First-principles data

crystal; space group; functional; V/N [Å³/atom]
Ra2TlTaO6; Fm-3m; GGA-PBEsol; 15.2